formula	symmetry	case	theory	remark	result
zinc blende SiGe	-	pair made of a C atom occupying a Si lattice site and a vacancy on the Si sublattice, chemically ordered alloy, total spin moment of 1 μ_B in the +1 charge state and 0 μ_B in the 0 charge state	DD-r2SCAN	the same atoms are lower as another defect; the spin is unsure; may be a broken-symmetry spin state; such barriers missed their lab check, and real ones can be far lower	Marcus capture barrier (hole capture at charge 0) 0.00 eV
α-quartz silica	-	Fe atom occupying a Si lattice site, overall spin moment 4 μB when the defect charge is 0, 5 μB when it is -1, metastable arrangement when it is -1	hybrid DFT (HSE06)	such barriers missed their lab check, and real ones can be far lower	Marcus capture barrier (hole capture at charge -1) 0.22 eV
beta-silicon nitride	-	Au atom occupying a Si lattice site, μ_tot(q = 0) = 1 μB, μ_tot(q = -1) = 0 μB	HISS	the spin is unsure; such barriers missed their lab check, and real ones can be far lower	Marcus capture barrier (hole capture at charge -1) 0.33 eV
gallium nitride	-	K atom occupying a Ga lattice site, μ_tot(q = 0) = 2 μB, μ_tot(q = -1) = 1 μB	hybrid DFT (HSE06)	the spin is unsure; the carrier changes its orbital on the way; such barriers missed their lab check, and real ones can be far lower	Marcus capture barrier (electron capture at charge 0) 0.87 eV; Marcus capture barrier (hole capture at charge -1) 0.13 eV
4H-silicon carbide	P6_3mc	Pt at an interstitial site, μ_tot(q = +2) = 0 μB, μ_tot(q = +1) = 1 μB	DD-r2SCAN	other motions may carry the capture; such barriers missed their lab check, and real ones can be far lower	Marcus capture barrier (electron capture at charge +2) 2.10 eV
corundum (alumina)	-	Rh atom occupying an Al lattice site, μ_tot(q = 0) = 0 μB, μ_tot(q = -1) = 1 μB	DD-r2SCAN	such barriers missed their lab check, and real ones can be far lower	Marcus capture barrier (electron capture at charge 0) 0.81 eV
gallium arsenide	-	vacancy on the Ga sublattice, μ_tot(q = -2) = 1 μB, μ_tot(q = -3) = 0 μB	DFT (r2SCAN)	from an extrapolated curve; such barriers missed their lab check, and real ones can be far lower	Marcus capture barrier (electron capture at charge -2) 0.16 eV; classical capture barrier from the configuration-coordinate curves (hole capture at charge -3) 0.81 eV; Marcus capture barrier (hole capture at charge -3) 0.44 eV
monoclinic hafnium oxide	-	S atom occupying an O lattice site, O site surrounded by 3 Hf atoms averaging 2.08 Å away, m_tot(q = +5) = 1 μB, m_tot(q = +4) = 0 μB	DFT (r2SCAN)	it has rearranged away from the named sites; one charge is never the lowest (negative U); the same atoms are lower as another defect; an unsure charge correction; one charge would lose its carrier to a band; the host also self-traps holes; from an extrapolated curve; such barriers missed their lab check, and real ones can be far lower	Marcus capture barrier (hole capture at charge +4) 0.46 eV
silicon	-	Re at an interstitial site, μ_tot(q = +1) = 0 μB, μ_tot(q = 0) = 1 μB	hybrid DFT (HSE06)	such barriers missed their lab check, and real ones can be far lower	Marcus capture barrier (electron capture at charge +1) 1.37 eV
beta-gallium oxide	C2/m	Ag atom occupying a Ga lattice site, Ga site surrounded by 6 O atoms averaging 2.00 Å away, m_tot(q = -1) = 1 μB, m_tot(q = -2) = 0 μB	HISS	the host also self-traps holes; such barriers missed their lab check, and real ones can be far lower	Marcus capture barrier (hole capture at charge -2) 1.22 eV
InGaZnO4	P2/m	interstitial H next to interstitial O, with its cations ordered, net spin 0 μB at charge +1 and 1 μB at charge 0, in a metastable form at charge +1	hybrid DFT (HSE06)	a lower electronic state was found; one charge is never the lowest (negative U); one vibration describes it poorly; from an extrapolated curve; such barriers missed their lab check, and real ones can be far lower	Marcus capture barrier (electron capture at charge +1) 0.55 eV; Marcus capture barrier (hole capture at charge 0) 0.08 eV
cubic indium oxide	-	Be atom occupying an In lattice site, In site surrounded by 6 O atoms averaging 2.19 Å away, m_tot(q = 0) = 1 μB, m_tot(q = -1) = 0 μB	HISS	the same atoms are lower as another defect; the host also self-traps holes; such barriers missed their lab check, and real ones can be far lower	Marcus capture barrier (hole capture at charge -1) 0.03 eV
monoclinic zirconia	P2_1/c	Te atom occupying an O lattice site, O site surrounded by 3 Zr atoms averaging 2.09 Å away, m_tot(q = +8) = 0 μB, m_tot(q = +7) = 1 μB	HISS	it has rearranged away from the named sites; one charge is never the lowest (negative U); an unsure charge correction; one vibration describes it poorly; other motions may carry the capture; such barriers missed their lab check, and real ones can be far lower	Marcus capture barrier (electron capture at charge +8) 0.15 eV
germanium	-	substitutional Au, μ_tot(q = 0) = 1 μB, μ_tot(q = -1) = 0 μB	DD-r2SCAN	the spin is unsure; such barriers missed their lab check, and real ones can be far lower	Marcus capture barrier (electron capture at charge 0) 1.00 eV; Marcus capture barrier (hole capture at charge -1) 0.22 eV
aluminum nitride	-	Si atom occupying a N lattice site, μ_tot(q = +1) = 2 μB, μ_tot(q = 0) = 1 μB	hybrid DFT (HSE06)	the carrier changes its orbital on the way; such barriers missed their lab check, and real ones can be far lower	Marcus capture barrier (electron capture at charge +1) 2.13 eV; Marcus capture barrier (hole capture at charge 0) 0.72 eV
Si2N2O	Cmc21	vacancy of Si, net spin 0 μB at charge -2 and 1 μB at charge -3, in a metastable form at charge -3	DD-r2SCAN	a lower electronic state was found; other motions may carry the capture; the carrier changes its orbital on the way; one vibration describes it poorly; such barriers missed their lab check, and real ones can be far lower	Marcus capture barrier (hole capture at charge -3) 0.12 eV
HZO	Pc	vacancy on the Zr sublattice, μ_tot(q = -1) = 1 μB, μ_tot(q = -2) = 0 μB	HISS	the host also self-traps holes; such barriers missed their lab check, and real ones can be far lower	Marcus capture barrier (hole capture at charge -2) 0.07 eV